Computed values

formula, symmetry, system, method, result
monoclinic CdAg2SiTe3Se, Cm, -, hybrid DFT (HSE06), "calculated smallest direct band-gap energy E_g,dir 1.14 eV"
BaCa2P2, P-3m1, (10-11) surface, r²SCAN+rVV10, E_surf 0.61 J m-2
tetragonal technetium iron gallium carbide Tc2Fe4Ga2C, P4/mmm, -, DFT (r2SCAN), B_0 199 GPa
AgCd2GaS4, Pmn21, (110) surface, r²SCAN+rVV10, ionisation energy 6.06 eV
rhombohedral Li6Rh2In intermetallic, R-3m, -, DFT (r2SCAN), average volume per atom 14.8 A^3/atom
LiBaF3, Pm-3m, -, the RPA on formation and cohesion (on r²SCAN's orbitals), RPA atomization energy per atom 4.83 eV atom⁻¹; ΔE_f^RPA -3.754 eV atom⁻¹
(0001) rhombohedral Al2SrAs2O7 surface, R-3, -, DFT (r2SCAN), ionisation energy 4.81 eV
PaV3O6, R3, -, r²SCAN+rVV10, B_0 171 GPa